{"compound": "initially clean (0001) facet of α-phase Al2O3 with HCl adsorbed to a surface density of 15.3 × 10¹⁴ molecules/cm²", "system": "reaction HCl(g) → HCl(surface, split or whole), 1.37 nm^2 surface supercell", "method": "r2SCAN+rVV10", "remark": "not checked against measurements; a rebuilt layer, which a real surface needn't reach", "mean ΔE_rxn from zero up to this coverage [eV]": -0.73, "coverage-averaged reaction energy, 10.2 nm⁻² → this coverage [eV]": 0.38}
{"compound": "IrCl adsorbed on Al/Ir-terminated IrAl(110)", "method": "rev-vdW-DF2", "shortest Ir–Al bond length between adsorbate and surface [Å]": 2.36, "shortest adsorbate-surface Ir-Ir bond length [Å]": 2.64, "d(Ir–Cl) in the adsorbate [Å]": 2.21}
{"compound": "the reaction O3* → O2* + O* on Ir(111) precovered with 5.8 O per nm²", "system": "1.03 nm² cell", "method": "r2SCAN+rVV10//rev-vdW-DF2", "remark": "the same calculation in rev-vdW-DF2 missed its lab check on clean surfaces' barriers; no saddle was found on the path", "highest energy on the proposed pathway, referenced to products adsorbed on separate slabs [eV]": 1.92, "apparent barrier along the proposed path, referenced to the gas-phase reactant [eV]": -2.87}
{"compound": "amorphous InGaZnO4 of low density (4.75 g/cm³)", "system": "O atom (bonded to 2 In and 1 Ga; 3.82 Å from the defect) at interstitial H (charge +1; as a hydroxyl; nearest metals In at 2.5 Å, In at 2.5 Å, Zn at 2.6 Å, In at 2.7 Å and In at 2.7 Å)", "method": "r²SCAN", "remark": "such values missed their lab check; a learned potential made the glass", "C_Q(¹⁷O) [MHz]": 4.59, "ηQ": 0.29}
{"compound": "amorphous In-Ga-Zn oxide (In:Ga:Zn = 1:2:1)", "system": "Ga atom (bonded to 5 O; to 4 O without the defect; 3.91 Å from the defect) at interstitial H (charge -1; as a hydroxyl; nearest metals In at 2.5 Å, In at 2.6 Å, In at 2.6 Å, Ga at 2.9 Å and In at 3.0 Å)", "method": "HSE06 on r2SCAN geometries", "remark": "such values missed their lab check; a learned potential made the glass; it may ionize in a larger cell; metals trap two of the electrons, and in HSE06 such forms are almost never as stable as charge +1; includes a lasting rearrangement of the glass", "C_Q(⁷¹Ga) [MHz]": 13.8}
{"compound": "O vacancy near the interface of m-HfO2(001) on a-SiO2", "system": "a-SiO2 side, 1.9 Å from interface 2, site with 2 Si nearest neighbors", "method": "HSE06", "remark": "one site in one model; a nearby site is lower; a lower state of another sort isn't counted; this method missed its lab check", "U_eff = E(q+1) + E(q−1) − 2E(q) at q = +1 [eV]": -2.93}
{"compound": "alpha-quartz SiO2", "space_group": "P3221", "system": "vacancy of O next to interstitial H, in its lowest form at each charge", "method": "HSE06", "remark": "not checked against measurements", "trap level Et − Ev (+/-) [eV]": 5.21, "pressure coefficient of ε(+1/-1) − EV [meV/GPa]": 14, "pressure coefficient of EC − ε(+1/-1) [meV/GPa]": 91}
{"compound": "pristine RuAl (110) facet", "system": "surface Ru atom (bonded to 6 Al and 4 Ru, and to C and O of the adsorbate; 0.1 Å above the adsorbate-free surface's top heavy atom; one of 3 alike) beside intact adsorbed Mo(CO)6, coverage 1.00 × 10¹⁴ cm⁻²", "method": "PBEsol ΔSCF on r2SCAN+rVV10 geometries", "remark": "its lab check passed, but had no case like this; its calibration, in a metal, may not carry over; at best metastable, as a reacted form is lower", "Fermi-referenced Ru 3d5/2 XPS binding energy calibrated to a single measured peak [eV]": 278.95}
{"compound": "initially bare monoclinic ZrO2 (-111) surface after exchanging 1.5 O nm⁻² for 2 Cl apiece", "system": "1.33 nm^2 surface supercell", "method": "RPBE//r2SCAN+rVV10", "vacuum potential energy step change from the unmodified surface, relative to the deep-slab potential [eV]": 0.70}
{"compound": "the aqueous cleavage of the Si-Si bond of Si(SiH3)2(OH)-SiH3 (a cluster model of silicon) by F⁻", "system": "3 further explicit waters, etchant at 1 mol/L, an alternative to the lowest path found, associative path", "method": "ωB97M-V/SMD//B3LYP-D4", "remark": "this method missed its lab check; rough, as a constrained structure stands in for a saddle", "Δ‡G at 25 °C (greatest increase from the reactants or any preceding local minimum) [kJ/mol]": 75.3}
{"compound": "Ru(0001) (clean surface)", "system": "reaction RuO4 → RuO3* + O* at a full inhibitor layer of acetylacetone (enol) (bound by Hacac → C5H7O2* + ½ H2; 2.5 per nm²), 1.57 nm² periodic slab, gas held at 10 Pa", "method": "transition-state theory on optB88-vdW//r2SCAN+rVV10", "remark": "not checked against measurements; its electronic state is in doubt; the inhibitors move aside, over an unknown barrier; with estimated vibrations", "log10 of the net rate per site in s⁻¹ at 150 °C, ignoring competing reactions": 4.3, "log10 of the net rate per site in s⁻¹ at 250 °C, ignoring competing reactions": 4.3, "log10 of the net rate per site in s⁻¹ at 350 °C, ignoring competing reactions": 4.2}
{"compound": "H interstitial in amorphous Ga-Zn-O (Ga:Zn = 5:1)", "system": "H in a hydroxyl, charge state q = -1, hydroxyl O attached to Ga at 1.93 Å and to Zn at 2.02 Å, next O 2.46 Å from this H", "method": "r²SCAN", "remark": "a learned potential made the glass; this method's wavenumbers just missed their lab check", "O-H stretching frequency in the harmonic approximation [cm-1]": 3726, "interatomic distance of the O–H bond [Å]": 0.966, "net charge on H by Bader partitioning [e]": 0.58}